formula  symmetry  system  functional  remark  result
hexagonal rhenium  P6<sub>3</sub>/mmc  vacancy-mediated migration of Sn, on Re's site, paired with a vacancy of Re  RPBE on r²SCAN geometries  not checked against measurements  migration barrier (within the (001) plane) 1.89 eV; upper bound on the migration barrier (in all three dimensions) 1.93 eV; top of the highest hop in which the guest moves (above the lowest guest-vacancy pair) 0.95 eV; solute-vacancy binding energy (positive if they attract) 0.54 eV
hexagonal tantalum diboride  P6/mmm  Zn in an interstitial position (Zn<sub>i</sub>)  optB86b-vdW on r²SCAN geometries  not checked against measurements; it pushes an atom of B off its site  solution energy (against bulk Zn) 7.35 eV
a shorted capacitor of wurtzite Zn0.67Mg0.33O (0001) between C-ended TaC(111) electrodes  -  8 cation planes thick, ordered alloy with zigzag chains of the rarer cation, rock-salt TaC strained to fit the film, abrupt single-domain model  RPBE on r²SCAN+rVV10 geometries  the same calculation in r2SCAN+rVV10 missed its lab check; a band edge is near the Fermi level in r2SCAN+rVV10, so carriers may spill into the film; includes any change in the interface's bonding  change in the electron barrier on polarization switching (pointing away from the electrode minus toward it) -1.81 eV
bare Mo(110)  -  Cl atom (bonded to Si) of intact adsorbed SiH3Cl, coverage 0.89 per nm²  r²SCAN ΔSCF on r²SCAN+rVV10 geometries  its lab check passed, but had no case like this; at best metastable, as a reacted form is lower  core-level Cl 2p3/2 binding energy (from the Fermi level, calibrated to one measured line) 199.35 eV
dissociation of adsorbed SiCl<sub>3</sub>CH<sub>3</sub> into adsorbed CH<sub>3</sub> and SiCl<sub>3</sub> on Si/Ti-terminated C54-TiSi<sub>2</sub>(131) (axis setting a < b < c)  -  -  RPBE//rev-vdW-DF2  not checked against measurements  reaction energy (each species adsorbed separately) -0.62 eV
hexagonal osmium  P6<sub>3</sub>/mmc  N–vacancy complex  RPBE on rescaled r²SCAN geometries  not checked against measurements  log10 of the vacancies per host atom needed to trap half of the N (100 °C) -29.1; log10 of the vacancies per host atom needed to trap half of the N (400 °C) -16.3; log10 of the vacancies per host atom needed to trap half of the N (800 °C) -10.4
adsorbed SiH<sub>3</sub>SiHSiH<sub>3</sub> on the Ni-terminated δ-phase Ni<sub>2</sub>Si(100) slab (lattice parameters b < a < c) with a preadsorbed Cl coverage of 5.7 nm⁻²  -  1.05 nm² cell  rev-vdW-DF2  -  shortest bond from adsorbate Si to surface Ni 2.29 Å; shortest bond from adsorbate Si to surface Si 2.88 Å; shortest bond from adsorbate H to surface Ni 1.56 Å; longest Si-H bond length within the adsorbate 1.68 Å; Si-Si bond length within the adsorbate 2.37 Å
Q³ α-cristobalite SiO<sub>2</sub>(101) surface (4.9 SiOH nm⁻²)  -  band of the antisymmetric Mo-Cl stretch of Cl bonded to Mo (mixed with the skeletal bend at Mo bonded to two Cl, N and two O; one mode per cell) at the reacting site after the step O-MoOCl3* + NH3 → O-MoOCl2(NH2)* + HCl (earlier: MoOCl4 binds at O-H and loses Cl as HCl), 1.6 nm² cell  r²SCAN+rVV10  not checked against measurements; the product may have lower forms; less sure, as it couples to atoms that were held  infrared intensity (per cell, field normal to the surface) 0.1 km/mol